Calculated properties

Q: What does DFT (r2SCAN) give for La2Ni2Zn in C2/m?
A: The V/N is 20.3 Å³ per atom.

Task: estimate the DFT (r2SCAN) result for tetragonal Mo$_{3}$WTa in I4mm.
Answer: average DOS within approximately ±0.4 eV of the Fermi level 0.398 states/eV per atom

Q: What does DFT (r2SCAN) give for molybdenum incorporated on the niobium sublattice (MoNb) in a sheet of Nb$_{2}$PdTe$_{6}$ (site fraction 1/6)?
A: The lattice constant a is 3.593 Å, the b-axis length is 20.18 Å, the z$_{max}$ − z$_{min}$ of the atomic positions is 4.263 Å, the average bond length at the dopant site (7 nearest neighbors) is 2.803 Å and the relative change in area per atom is -0.761 %.

Q: What does PBEsol+SOC give for AlB2-type UB$_{2}$?
A: The average DOS within approximately ±0.2 eV of the Fermi level is 1.052 states/eV per atom and the average Fermi velocity is 2.188 10⁵ m/s.

Q: What does hybrid DFT (HSE06) give for the (001) surface of PdAgF4 in P21/c (5.6 Å film)?
A: The WF is 7.79 eV.

Q: What does DFT (r2SCAN) give for tantalum incorporated on the calcium sublattice (TaCa) (18-fold site) in triclinic Zn$_{7}$Pt$_{4}$Ca$_{3}$ in P$\bar{1}$ (site fraction 1/6)?
A: The energy of substitution is 2.48 eV.

Q: What does DFT (r2SCAN) give for cubic Co$_{6}$Hf$_{2}$B in Fm$\bar{3}$m?
A: The formation energy per atom is -0.32 eV atom⁻¹.

Q: What does HISS give for the hexagonal SnPd (10$\bar{1}$0) surface in P6$_{3}$/mmc (film thickness 10.6 Å)?
A: The calculated energy band gap is 0.00 eV.
Experiment gives bulk SnPd (B31, Pnma) a band gap of 0 eV (a metal, no gap).